Cu5O4F (space group P-1); hybrid DFT (HSE06); total magnetic moment per atom 0.00 μB/atom
SrHfSnS<sub>5</sub> (space group Imma, #74); DFT (r2SCAN); total magnetic moment per atom 0.00 μB/atom
Li<sub>2</sub>MgAs<sub>2</sub> (space group Cm, #8); r²SCAN+rVV10; total magnetic moment per atom 0.00 μB/atom
CaAlSbO<sub>4</sub> (space group P2<sub>1</sub>/c, #14); DFT (r2SCAN); total magnetic moment per atom 0.00 μB/atom
AlNbIrTe<sub>5</sub> (space group P2<sub>1</sub>/m, #11); r²SCAN+rVV10 (remark: the magnetic order is undecided); total magnetic moment per atom 0.00 μB/atom
Gd<sub>2</sub>NiO<sub>4</sub> (space group I4/mmm, #139); r²SCAN+U; total magnetic moment per atom 0.00 μB/atom
HfInBiSe (space group P4/nmm, #129); r²SCAN+rVV10; total magnetic moment per atom 0.00 μB/atom
vanadium trioxide (space group Pna2<sub>1</sub>, #33); r²SCAN+U; total magnetic moment per atom 0.60 μB/atom
BaCu<sub>3</sub>NbO<sub>5</sub> (space group I4mm, #107); DFT (r2SCAN); total magnetic moment per atom 0.00 μB/atom
LaVP2 (space group Pbcm); r²SCAN+rVV10 (remark: the magnetic order is undecided); total magnetic moment per atom 0.00 μB/atom
Zn<sub>2</sub>HfGeO<sub>6</sub> (space group P2<sub>1</sub>/c, #14); r²SCAN+rVV10; total magnetic moment per atom 0.00 μB/atom
Sr<sub>2</sub>Pd<sub>6</sub>Cu (space group R-3m, #166); DFT (r2SCAN); total magnetic moment per atom 0.00 μB/atom
NiSn<sub>2</sub>Te<sub>3</sub> (space group Pc, #7); r²SCAN+rVV10; total magnetic moment per atom 0.00 μB/atom
Cu<sub>2</sub>Au<sub>4</sub>O<sub>3</sub> (space group P-3m1, #164); DFT (r2SCAN) (remark: the magnetic order is undecided); total magnetic moment per atom 0.09 μB/atom
ZnFeCrO<sub>4</sub> spinel (space group Imma, #74); r²SCAN+U; total magnetic moment per atom 0.29 μB/atom
Ga<sub>2</sub>B (space group Im-3, #204); DFT (r2SCAN); total magnetic moment per atom 0.00 μB/atom
Nb<sub>2</sub>SeO<sub>6</sub> (space group Imm2, #44); r²SCAN+rVV10; total magnetic moment per atom 0.00 μB/atom
V<sub>4</sub>Rh (space group C2/m, #12); DFT (r2SCAN); total magnetic moment per atom 0.00 μB/atom
Ca2MnAl3 (space group P63/mmc); DFT (r2SCAN); total magnetic moment per atom 0.00 μB/atom
Pd<sub>6</sub>VSe<sub>2</sub>S<sub>6</sub> (space group R3, #146); DFT (r2SCAN) (remark: the magnetic order is undecided); total magnetic moment per atom 0.07 μB/atom
ordered Rb<sub>1.5</sub>K<sub>1.5</sub>P (space group P3m1, #156); DFT (r2SCAN); total magnetic moment per atom 0.00 μB/atom
LiNdCu2O4 (space group P42/mmc); DFT (r2SCAN) (remark: 4f moments left out); total magnetic moment per atom 0.00 μB/atom
GaTaO<sub>2</sub> (space group Cmmm, #65); DFT (r2SCAN); total magnetic moment per atom 0.00 μB/atom
Zn<sub>3</sub>SnSe<sub>5</sub> (space group Pm, #6); r²SCAN+rVV10; total magnetic moment per atom 0.00 μB/atom